CaMgTe2 [R-3m] | r²SCAN+rVV10 | average volume per atom 28.9 Å³ per atom
Sc6S5 [C2/m] | r2SCAN meta-GGA | ΔH_f -1.93 eV per atom
YB3O6 [Pbcn] | HSE06 hybrid DFT | average volume per atom 9.8 Å³ per atom
KNbWO6 [F-43m] | r²SCANh | theoretical electronic band gap 2.18 eV
La2Th3O9 [I-4m2] | HSE06 hybrid DFT | magnetic moment per atom 0.00 Bohr magnetons per atom
CuTiO3 (copper titanate) [P-1] | HSE06, on the structure from r²SCAN+U | clamped-ion dielectric permittivity ε(∞) 5.21
Tc2Se3S [P-1] | HSE06 hybrid DFT | theoretical direct band gap 1.39 eV
CaTiO3 (calcium titanium oxide) [R-3] | r2SCAN meta-GGA | ρ 3.74 g/cc | signed distance to the hull of all other phases (positive above) 48 meV per atom | E_coh 6.45 eV per atom [experiment: CaTiO3 (orthorhombic, Pnma): density 4.1 g/cm³]